Computed values

According to scalar-relativistic LDA, an isolated pair of neutral Ta and Os atoms (lowest electronic state found, relative to the separate atoms) (remark: not checked against measurements; lacks spin-orbit coupling, which matters here) has an energy relative to the separated atoms at R = 1.1 Å of 155.3 eV, an energy relative to the separated atoms at R = 1.2 Å of 89.96 eV, an energy relative to the separated atoms at R = 1.3 Å of 50.06 eV, an energy relative to the separated atoms at R = 1.4 Å of 25.58 eV, an energy relative to the separated atoms at R = 1.5 Å of 10.63 eV and an energy relative to the separated atoms at R = 1.6 Å of 1.641 eV.
At the scalar-relativistic r2SCAN level, a neutral F atom interacting with a neutral Te atom in vacuum (lowest-energy electronic solution found) shows a highest occupied molecular orbital energy at a separation of 0.2 Å of -2.47 eV, a highest occupied molecular orbital energy at a separation of 0.25 Å of -2.63 eV, a highest occupied molecular orbital energy at a separation of 0.3 Å of -3.19 eV, a highest occupied molecular orbital energy at a separation of 0.35 Å of -4.47 eV, a highest occupied molecular orbital energy at a separation of 0.4 Å of -4.97 eV and a highest occupied molecular orbital energy at a separation of 0.45 Å of -4.52 eV.
At the r2SCAN with half a core hole level, an O atom (neighbours Ga at 1.89 Å (which has 5 O), In at 2.11 Å (6 O), In at 2.15 Å (6 O)) in amorphous indium gallium oxide with an atomic In:Ga ratio of 3:1 (defect-free quenched configuration #1, spectral broadening 1 eV, measured ZnO peak used as the energy calibration standard) (remark: such values missed their lab check; a learned potential made the glass) shows an oxygen K-edge XAS onset (0.25 Mb cross-section threshold) of 531.66 eV, a centroid energy of the O K-edge absorption spectrum between 528 and 548 eV of 538.63 eV, an O K-edge NEXAFS peak position (1st of 3) of 533.9 eV, an O K-edge XAS peak position (peak 2 of 3) of 538.8 eV and an energy position of peak 3 of 3 in the O K-edge absorption spectrum of 541.4 eV.
At the ωB97M-V//ωB97X-D3(BJ) level, the gas-phase dissociation Sn(OtBu)2⁻ → Sn(OtBu) + OtBu⁻ (remark: not checked against measurements) shows a fragmentation energy at 0 K of 2.48 eV.
At the r2SCAN on r2SCAN+rVV10 geometries level, a proton bound to O at the 180° domain wall on (100) in tetragonal PbTiO3 (a and b locked to those of SrTiO3, defect with q = +1 at (0, 0.5, 0.5) (non-polar parent cell, fractional), A_wall = 65 Å² per defect) (remark: not checked against measurements; uncorrected for its images' field, which can attract the wall) shows a defect–domain-wall binding energy (positive = attractive) of 0.207 eV and an absolute difference in defect energy between the two domains of 0.000 eV.
According to r2SCAN+rVV10, single-layer MoS2 after substitution of 2.9 S/nm² by Cl (in-plane supercell area: 1.40 nm2) has a valence band edge of the slab, referenced to the vacuum level of -4.71 eV and a LUMO level of the slab relative to vacuum of -4.35 eV.
According to HSE06, Ti on Si's site next to a vacancy of N in β-Si3N4 [P63/m] (charge -3, spin 1, on the N site with 3 Si at a mean 1.74 Å, about Cs symmetry, nucleus: N with 3 Si at 1.71 to 1.83 Å, 3.76 Å from the atom with the most spin, mean of 2 alike) (remark: the ground state is unsure) has an integrated p spin density inside the atomic PAW sphere of 0.006 electrons.
According to HSE06, V_O+NH near the interface of amorphous Al2O3 on amorphous InGaZnO4 (z = 0.2 Å into amorphous InGaZnO4, with z = 0 at interface 1) (remark: one site in one model; the passivant doesn't stay bonded at the defect; includes a wider rearrangement of the stack; an unsure charge correction; this method missed its lab check) has an E_t − E_v (+4/+3), a-InGaZnO4 of 1.42 eV.